compound  case  theory  remark  PDOS of cation plane 7 at the Fermi level [per eV per cation]  PDOS of cation plane 8 at the Fermi level [per eV per cation]
short-circuited ZrB2(0001)/AlN(0001)/ZrB2(0001) capacitor with a wurtzite film and B-terminated electrodes  8 cation monolayers, AlB2-structured ZrB2 epitaxially strained to the film, atomically sharp interfaces, single domain, layers counted from the interface P points away from  r2SCAN+rVV10  not checked against measurements  0.00059  0.0049